Task: estimate the DFT (r2SCAN) result for KUSiO5(OH) (space group P21).
Answer: r2SCAN gap without the coupling 2.55 eV

Task: estimate the DFT (r2SCAN) result for NaAuSn intermetallic (space group #62).
Answer: states at the Fermi level 0.23 per eV per atom